Computed values

DFT-r2SCAN gives α-Fe(110) surface (film thickness 7.9 Å) a density of states within about 0.2 eV of the Fermi level of 1.016 states/eV per atom, a spin polarisation near the Fermi level of -73.22 %, a largest spin moment on one atom of 2.942 μB and an orbital moment of the most magnetic element of 0.040 μB.
DFT-HSE06 gives Pt2GaSi [P21/m] a density of states within about 0.2 eV of the Fermi level of 0.180 states/eV per atom.